Task: estimate the r²SCAN+U result for FeLuTeO<sub>6</sub> [P-31c].
Answer: volume 12.1 Å3/atom

Q: What does r²SCAN+rVV10 give for AsI3F6 [P-1]?
A: The elastic stiffness C11 is 18.5 GPa, the elastic stiffness C12 is 14.3 GPa, the elastic stiffness C13 is 8.2 GPa, the elastic stiffness C22 is 24.4 GPa, the elastic stiffness C23 is 9.0 GPa and the elastic stiffness C33 is 35.9 GPa.

Task: estimate the r2SCAN meta-GGA result for the scandium tin selenide Sc<sub>3</sub>SnSe<sub>2</sub> [Immm].
Answer: distance between the nearest scandium and selenium atoms 2.77 angstrom and distance between the nearest scandium and tin atoms 2.82 angstrom

Task: estimate the r2SCAN meta-GGA result for intermetallic La<sub>2</sub>Ni<sub>4</sub>AgSn<sub>3</sub> [P-4m2].
Answer: formation energy -0.46 eV/atom

Task: estimate the r2SCAN meta-GGA result for NiCu6Au [P4/mmm].
Answer: volume 12.1 Å3/atom

Q: What does r²SCAN+rVV10 give for the thallium indium iodide Tl<sub>2</sub>InI<sub>3</sub> [Immm]?
A: The conduction-band effective mass is 0.31 mₑ.

Task: estimate the r²SCAN+U+rVV10 shifted to the HSE06 gap result for the sodium silver nickel chloride Na<sub>2</sub>Ag<sub>2</sub>NiCl<sub>6</sub> [C2/m].
Answer: threshold energy for direct absorption of 1 per micrometer 3.63 eV, calculated E<sub>onset</sub> − E<sub>g</sub> 0.05 eV, threshold energy for direct absorption of 10 per micrometer 3.85 eV, 589 nm absorption coefficient due to k-conserving transitions 0.00 per μm and ideal solar cell efficiency for a 0.5 μm thick absorber with direct absorption only 0.8 %

Q: What does r²SCAN+rVV10 give for C24H22I6S6 [P-1]?
A: The conduction-band effective mass is 7.40 mₑ.

Q: What does r2SCAN meta-GGA give for CaGa<sub>2</sub>O<sub>4</sub> (calcium gallate) [Fd-3m]?
A: The distance between the nearest gallium and oxygen atoms is 2.02 angstrom and the distance between the nearest calcium and oxygen atoms is 2.16 angstrom.

Q: What does r2SCAN meta-GGA give for Cu5ZnAl2 [P4/mmm]?
A: The imaginary part of the interband dielectric function at 0.5 eV is 19, the imaginary part of the interband dielectric function at 0.75 eV is 4.4, the imaginary part of the interband dielectric function at 1 eV is 1.8, the imaginary part of the interband dielectric function at 1.25 eV is 1.0, the imaginary part of the interband dielectric function at 1.5 eV is 0.80 and the imaginary part of the interband dielectric function at 2 eV is 2.1.

Q: What does r²SCAN shifted to the HSE06 gap give for HfCu<sub>2</sub>SeS<sub>2</sub> [C2/m]?
A: The RI (long-wavelength limit) is 2.94, the optical dielectric constant is 8.64, the n at 589 nm is 3.44, the long-wavelength Δn is 0.068, the birefringence at a wavelength of 589 nm is 0.329 and the threshold energy for direct absorption of 1 per micrometer is 1.78 eV.

Q: What does r2SCAN meta-GGA give for the hafnium titanium palladium antimonide Hf<sub>2</sub>TiPd<sub>4</sub>Sb<sub>4</sub> [Pm]?
A: The total magnetic moment per atom is 0.00 Bohr magnetons per atom.